When the Be_Si defect in Mn5Si3-type Y5Si3 (1/18 substitution) is calculated with r2SCAN+SOC, the substitution energy is 2.6 eV.
We ran r2SCAN+rVV10 on the In_Zn defect (site 2 of 3) in Y6Zn5Sn (space group #12) (1/10 substitution) and found that its substitution energy is -0.5 eV.
When the K_Ba defect in Ba2PdO2F2 (space group #139) (1/10 substitution) is calculated with PET-MAD-S 1.6 (machine-learned potential), the substitution energy is 3.8 eV.
When Nb substituting for Ta (4-fold site) in Ta5B2Ge (space group Fmmm) (1 in 20) is calculated with DFT-PBEsol, the substitution energy is 0.0 eV.
We ran OFR2 on the Ti_Ni defect in Cr3Si-type V3Ni (1/8 substitution) (remark: doubtful: it includes the strain energy of another functional's geometry) and found that its substitution energy is 1.0 eV.
When the Mo_V defect in V4Co5Sb5 (space group #82) (1/8 substitution) is calculated with DFT-r2SCAN, the substitution energy is 1.1 eV.
We ran optPBE-vdW on the Au_Pt defect in Pt2Ag (space group #139) (1/18 substitution) and found that its substitution energy is 0.0 eV.
We ran HSE06+D3(BJ) on the I_Cl defect in N5S5Cl (space group #15) (1/4 substitution) (remark: doubtful: it includes the strain energy of another functional's geometry) and found that its substitution energy is 0.4 eV.
We ran DFT-PBEsol on the Cu_Fe defect (next to 3 Fe and 5 Si) in Fe2Si (space group #164) (1/24 substitution) and found that its substitution energy is 1.2 eV.
When the Sb_Bi defect in BiTlF6 (space group #148) (1/4 substitution) is calculated with PET-OMat-S+D3(BJ) (machine-learned potential), the substitution energy is 0.5 eV.
We ran BEEF-vdW on the Cu_Pd defect in Mg2YPd (space group #63) (1/6 substitution) and found that its substitution energy is 1.3 eV.
When Ag substituting for Cu in Cu2HgSiS2Te2 (space group C2) (1 in 8) is calculated with r2SCAN+rVV10, the substitution energy is 0.2 eV.